Computed values

Calculations on tetragonal TiZrAs [I4/mmm, #139] with HSE06 yield a near-Fermi-level density of states (DOS, window half-width ≈ 0.2 eV) of 0.376 states/eV per atom.
Calculations on CaZnGe [P63/mmc] with vdW-DF3-opt1 yield a near-Fermi-level density of states (DOS, window half-width ≈ 0.2 eV) of 0.213 states/eV per atom.
Calculations on cubic AlRu [P213, #198] (keeping the PtAl lattice) with HSE06 yield a near-Fermi-level density of states (DOS, window half-width ≈ 0.2 eV) of 0.544 states/eV per atom.
Calculations on tetragonal Mg3Pt2Rh [P4/mmm, #123] with PBEsol yield a near-Fermi-level density of states (DOS, window half-width ≈ 0.2 eV) of 0.258 states/eV per atom.
Calculations on rhombohedral ordered Sn0.5Si0.125Ge0.375 [R3m, #160] with LDA yield a near-Fermi-level density of states (DOS, window half-width ≈ 0.2 eV) of 0.096 states/eV per atom.
Calculations on tetragonal PdHf5 [P4/mmm, #123] with PBEsol yield a near-Fermi-level density of states (DOS, window half-width ≈ 0.2 eV) of 1.008 states/eV per atom.
Calculations on orthorhombic PtMn5 [Cmmm, #65] with PBEsol (remark: doubtful) yield a near-Fermi-level density of states (DOS, window half-width ≈ 0.2 eV) of 0.908 states/eV per atom, a spin polarization near EF of 11.53 %, a VRH shear modulus G of 133.6 GPa, a modulus of elasticity (Hill average) of 322.7 GPa, a highest spin magnetic moment among all atomic sites of 2.204 μB and a Poisson's ratio (Hill) of 0.208.
Calculations on LaPtPb3 [I4mm] with N12 yield a near-Fermi-level density of states (DOS, window half-width ≈ 0.2 eV) of 0.460 states/eV per atom.
With SCAN+rVV10, we obtain for Zr4CN3 [R-3m] (+3% shear strain between [0001] and [1-100]) a near-Fermi-level density of states (DOS, window half-width ≈ 0.2 eV) of 0.290 states/eV per atom.
Calculations on tetragonal AlRu4Ti5 [P4/mmm, #123] with HSE06 yield a near-Fermi-level density of states (DOS, window half-width ≈ 0.2 eV) of 0.396 states/eV per atom.
Calculations on tetragonal PdSr2Ba2 [P4/mmm, #123] with r2SCAN yield a near-Fermi-level density of states (DOS, window half-width ≈ 0.2 eV) of 0.768 states/eV per atom, a Drude ħω_p (rms average over x, y and z) of 2.481 eV, a Drude ħω_p (ab-plane component) of 2.627 eV, an intraband plasma energy for polarisation parallel to the c axis of 2.160 eV, a (ρλ)_avg over directions of 32.92 10⁻¹⁶ Ω m² and an in-plane ρ0 × λ (⊥ c) of 29.19 10⁻¹⁶ Ω m².
With r2SCAN, we obtain for tetragonal Ni3Rh [I4/mmm, #139] (keeping the CoNi3 lattice) a near-Fermi-level density of states (DOS, window half-width ≈ 0.2 eV) of 0.976 states/eV per atom, a mean magnitude of the group velocity on the Fermi surface of 3.186 10⁵ m/s, a spin polarization near EF of -60.43 % and a highest spin magnetic moment among all atomic sites of 0.815 μB.
Calculations on NiS2 [P-3m1] (on the lattice of NiSe2) with rSCAN yield a near-Fermi-level density of states (DOS, window half-width ≈ 0.2 eV) of 0.492 states/eV per atom and a mean magnitude of the group velocity on the Fermi surface of 3.168 10⁵ m/s.
Calculations on rhombohedral SnInAg2Sb2 [R3m, #160] with HSE06 yield a near-Fermi-level density of states (DOS, window half-width ≈ 0.2 eV) of 0.317 states/eV per atom, a VRH shear modulus G of 6.13 GPa, a modulus of elasticity (Hill average) of 17.76 GPa, a second-order elastic constant C11 of 74.48 GPa, a second-order elastic constant C12 of 59.72 GPa and a second-order elastic constant C13 of 48.70 GPa.
With LDA, we obtain for 3R-TaS2 [R3m] (+2% biaxial strain in the (0001) plane) a near-Fermi-level density of states (DOS, window half-width ≈ 0.2 eV) of 0.852 states/eV per atom and a mean magnitude of the group velocity on the Fermi surface of 2.443 10⁵ m/s.
Calculations on cubic Co4NbSc [F-43m, #216] (-1% (110) biaxial strain) with AM05 yield a near-Fermi-level density of states (DOS, window half-width ≈ 0.2 eV) of 1.279 states/eV per atom.
Calculations on hexagonal Ba2Ag2AsBi [P-6m2, #187] with v2-sregTM yield a near-Fermi-level density of states (DOS, window half-width ≈ 0.2 eV) of 0.057 states/eV per atom.
With LDA (VWN), we obtain for tetragonal ZnPdV4 [P4/mmm, #123] a near-Fermi-level density of states (DOS, window half-width ≈ 0.2 eV) of 1.070 states/eV per atom.
Calculations on orthorhombic ordered Ta0.4Nb0.6 [Fmmm, #69] with HSE06 yield a near-Fermi-level density of states (DOS, window half-width ≈ 0.2 eV) of 1.180 states/eV per atom.
With TM, we obtain for In4Sn [C2/m] (+1.5% biaxial strain in the (001) plane) a near-Fermi-level density of states (DOS, window half-width ≈ 0.2 eV) of 0.455 states/eV per atom and a half-trace of the in-plane stress tensor (compression negative) of 1.632 GPa.
With OFR2, we obtain for monoclinic GaFe2C [C2/m, #12] (remark: not the ground state) a near-Fermi-level density of states (DOS, window half-width ≈ 0.2 eV) of 0.536 states/eV per atom, a mean magnitude of the group velocity on the Fermi surface of 2.486 10⁵ m/s, a spin polarization near EF of -3.69 % and a highest spin magnetic moment among all atomic sites of 1.220 μB.
Calculations on tetragonal ordered PtIn0.5Ga0.5 [P4/mmm, #123] with r2SCAN yield a near-Fermi-level density of states (DOS, window half-width ≈ 0.2 eV) of 0.382 states/eV per atom, a Drude ħω_p (rms average over x, y and z) of 7.222 eV, a Drude ħω_p (ab-plane component) of 7.394 eV, an intraband plasma energy for polarisation parallel to the c axis of 6.867 eV, a (ρλ)_avg over directions of 9.218 10⁻¹⁶ Ω m² and an in-plane ρ0 × λ (⊥ c) of 8.560 10⁻¹⁶ Ω m².
With HSE06, we obtain for hexagonal PtRu [P-6m2, #187] a near-Fermi-level density of states (DOS, window half-width ≈ 0.2 eV) of 1.070 states/eV per atom and a mean magnitude of the group velocity on the Fermi surface of 4.285 10⁵ m/s.
With LDA, we obtain for white tin (Sn) (uniaxially strained by -1% along [001]) a near-Fermi-level density of states (DOS, window half-width ≈ 0.2 eV) of 0.487 states/eV per atom, a mean magnitude of the group velocity on the Fermi surface of 12.53 10⁵ m/s, a ΔE vs. the undeformed cell of 0.680 meV per atom and a tension-positive uniaxial stress of -0.774 GPa.
Calculations on FeRh3Al2 [P4/mmm] (-1.5% uniaxial strain along [100]) with r2SCAN yield a near-Fermi-level density of states (DOS, window half-width ≈ 0.2 eV) of 0.364 states/eV per atom, a spin polarization near EF of -44.83 %, a highest spin magnetic moment among all atomic sites of 3.441 μB, a ΔE vs. the undeformed cell of 2.302 meV per atom and a tension-positive uniaxial stress of -3.800 GPa.
Calculations on Pd2PtSn [P4/mmm] with vdW-DF2 yield a near-Fermi-level density of states (DOS, window half-width ≈ 0.2 eV) of 0.279 states/eV per atom and a mean magnitude of the group velocity on the Fermi surface of 2.430 10⁵ m/s.
With HSE06, we obtain for cubic AgLaMg2 [F-43m, #216] a near-Fermi-level density of states (DOS, window half-width ≈ 0.2 eV) of 0.382 states/eV per atom and a mean magnitude of the group velocity on the Fermi surface of 4.186 10⁵ m/s.
Calculations on trigonal RuSF [P3m1, #156] with r2SCAN+rVV10 yield a near-Fermi-level density of states (DOS, window half-width ≈ 0.2 eV) of 0.469 states/eV per atom, a mean magnitude of the group velocity on the Fermi surface of 1.468 10⁵ m/s, a spin polarization near EF of -48.06 % and a highest spin magnetic moment among all atomic sites of 0.564 μB.
With WC, we obtain for trigonal Ni3Ca2 [P-3m1, #164] a near-Fermi-level density of states (DOS, window half-width ≈ 0.2 eV) of 0.855 states/eV per atom.
Calculations on cubic SnCuHf [F-43m, #216] (keeping the HfIrSn lattice) with vdW-DF3-opt1 yield a near-Fermi-level density of states (DOS, window half-width ≈ 0.2 eV) of 0.557 states/eV per atom and a mean magnitude of the group velocity on the Fermi surface of 5.226 10⁵ m/s.
Calculations on L12 SnNi3 [Pm-3m, #221] with LAK yield a near-Fermi-level density of states (DOS, window half-width ≈ 0.2 eV) of 0.728 states/eV per atom and a mean magnitude of the group velocity on the Fermi surface of 1.423 10⁵ m/s.
Calculations on Ga3AlNAs3 [Pmm2] with AM05 yield a near-Fermi-level density of states (DOS, window half-width ≈ 0.2 eV) of 0.036 states/eV per atom.